Computed values

[PET-OMAD-S (machine-learned potential)] ordered In0.8Ga0.2Sb (No. 44): bulk modulus = 41 GPa
[DFT-PBEsol] InPbCsCl6 (No. 149): bulk modulus = 13 GPa
[DFT-r2SCAN] ordered SrBr0.5Cl1.5 (No. 115): bulk modulus = 36 GPa
[PET-OMAD-S (machine-learned potential)] Zn4Hf4Bi3Sb (I4mm): bulk modulus = 78 GPa
[DFT-PBEsol] ordered CaS0.8Se0.2 (No. 12): bulk modulus = 59 GPa
[DFT-PBEsol] Pb2GeSi9 (P3m1): bulk modulus = 72 GPa
[PET-OMAD-S (machine-learned potential)] RuIrCaSi2 (No. 119): bulk modulus = 129 GPa
[DFT-r2SCAN] A15 Mo3Sn (Pm-3n): bulk modulus = 231 GPa
[PET-OMAD-S (machine-learned potential)] PbSiS4 (I-4): bulk modulus = 15 GPa
[HSE12] Sc6Sn2N (Fm-3m): bulk modulus = 89 GPa
[SevenNet-l3i5 (machine-learned potential)] ZrSnNa2Se2S2 (No. 10): bulk modulus = 35 GPa
[HSE06+D3(BJ)] HgHCl (No. 1): bulk modulus = 9 GPa
[DFT-PBEsol] In5ZnRh4La2 (No. 65): bulk modulus = 109 GPa
[DFT-HSE06] In5AuBa (No. 123): bulk modulus = 43 GPa
[PET-OMAD-S (machine-learned potential)] InMg2NaS4 (No. 121): bulk modulus = 47 GPa
[DFT-PBEsol] ordered LaZn0.5Cd0.5 (No. 25): bulk modulus = 36 GPa
[DFT-PBEsol] Mo6NbTi (No. 38): bulk modulus = 246 GPa
[PET-OMat-S (machine-learned potential)] Zn2Pt3V (No. 123): bulk modulus = 185 GPa
[PET-OMat-S (machine-learned potential)] Pt3WMo2Nb6 (No. 71): bulk modulus = 208 GPa
[DFT-PBEsol] CuNi6Ta (No. 187): bulk modulus = 228 GPa
[DFT-PBEsol] AlGa3P2N2 (No. 38): bulk modulus = 120 GPa
[PET-MAD-S 1.6+D3(BJ) (machine-learned potential)] BiZn3Ca3Sb2H3 (No. 146): bulk modulus = 49 GPa
[MACE-MPA-0 (machine-learned potential)] Sr2Ba2P2O (No. 139): bulk modulus = 49 GPa
[DFT-PBEsol] SrAuSi (I-4m2): bulk modulus = 68 GPa